DFT results

[r2SCAN meta-GGA] Si-site Ni at the commensurate tetragonal MoSi2(110)/TiN(111) heterointerface, Ti-terminated on the TiN side, one solute atom per 0.71 nm², matched at 4:9 surface cells, rotated by 0.1°, TiN strained by 0.9% and 0.6% (remark: not checked against measurements; an idealized interface, with no sites tried inside the TiN): segregation energy from a substitutional site in bulk MoSi2 (negative if bound) (most stable site) = -0.74 eV
[RPBE] Ru occupying Si sites at the (211) twin boundary of C11b MoSi2, one solute atom per 0.85 nm² (remark: not checked against measurements; the solute relaxes over 1 Å off that site): segregation energy from a substitutional site in bulk MoSi2 (negative if bound) (most stable site) = -2.56 eV
[r2SCAN meta-GGA] P_Mo substitutional defect at the metastable tetragonal MoSi2(110)∥α-quartz SiO2(0001) coincidence interface with O-terminated quartz, substituting for Mo 1.7 Å from the interface plane, one solute atom per 1.59 nm², matched at 9:7 surface cells, rotated by 19°, SiO2 strained by 4.4% and 4% (remark: not checked against measurements; an idealized interface, with no sites tried inside the SiO2; the partner has distorted; the clean interface may be only metastable; the host has moments that may be an artifact): segregation energy from a substitutional site in bulk MoSi2 (negative if bound) = -7.07 eV
[r2SCAN meta-GGA] Sb substituting for Si at the coincidence interface of tetragonal MoSi2(110) with N-terminated WC-type TaN(0001), substituting on the most open Si site, one solute atom per 0.71 nm², matched at 4:9 surface cells, rotated by 0.1°, TaN strained by 2.8% and 2.5% (remark: not checked against measurements; an idealized interface, with no sites tried inside the TaN): segregation energy from a substitutional site in bulk MoSi2 (negative if bound) = -1.49 eV
[r2SCAN meta-GGA] substitutional Al on an Mo site at the coincidence interface between tetragonal MoSi2(110) and Ru(0001), one solute atom per 1.24 nm², matched at 7:19 surface cells, rotated by 4.2°, Ru strained by 1.6% and 1.3% (remark: not checked against measurements; an idealized interface, with no sites tried inside the Ru; a lower structure may exist; a lower, rearranged form isn't counted): segregation energy from a substitutional site in bulk MoSi2 (negative if bound) (most stable site) = -2.40 eV
[r2SCAN meta-GGA] Sb-for-Si substitution at the commensurate tetragonal MoSi2(110)/bcc Ta(110) interface, one solute atom per 1.06 nm², matched at 3:7 surface cells, rotated by 24.7°, Ta strained by 1.4% and -3.1% (remark: not checked against measurements; an idealized interface, with no sites tried inside the Ta): segregation energy from a substitutional site in bulk MoSi2 (negative if bound) (most stable site) = -0.42 eV
[DFT (PBEsol)] substitutional Ru on an Si site at the coincidence interface between tetragonal MoSi2(110) and Si-terminated cubic 3C-SiC(111), one solute atom per 0.71 nm², matched at 4:9 surface cells, rotated by 0.1°, SiC strained by -2% and -2.3% (remark: not checked against measurements; an idealized interface, with no sites tried inside the SiC): segregation energy from a substitutional site in bulk MoSi2 (negative if bound) (most stable site) = -2.97 eV